Calculations on a neutral O vacancy in VTa2O6 (space group P-31m) (27-atom supercell, referenced to the pure elements) with BLYP (remark: doubtful: it includes the strain energy of another functional's geometry) yield an E_f of 6.03 eV.
With PET-OMAD-S (machine-learned potential), we obtain for a neutral Al-on-Au antisite in Au3Ag7Al (space group P3) (33-atom cell, from the pure elements) an E_f of -0.44 eV.
Calculations on a neutral Ni vacancy (12-fold site) in Zn2Ni3Y (space group Cmmm) (36-atom supercell, referenced to the pure elements) with PBEsol yield an E_f of 1.29 eV.
Calculations on a neutral Hf vacancy (site 1 of 2) in TaHf2ScC4 (space group P2/m) (32-atom supercell, referenced to the pure elements) with PBEsol yield an E_f of 9.20 eV.
Calculations on the neutral Al self-interstitial in AlInLa (space group P31m) (27-atom supercell, referenced to the pure elements) with LDA (remark: doubtful: it includes the strain energy of another functional's geometry) yield an E_f of -1.46 eV.
Calculations on a neutral As vacancy (next to 2 Ga and 2 In) in In2Ga3AlAs6 (space group P2) (24-atom cell, from the pure elements) with PET-OMat-S (machine-learned potential) yield an E_f of 2.18 eV.
With HSE06, we obtain for a neutral Cu vacancy (site 1 of 3) in Cu3RhMg4 (space group P4/mmm) (32-atom supercell, referenced to the pure elements) (remark: doubtful: it includes the strain energy of another functional's geometry) an E_f of 0.48 eV.
With mBEEF, we obtain for a neutral Sc vacancy in ScTaCr4 (space group F-43m) (24-atom cell, from the pure elements) an E_f of 4.74 eV.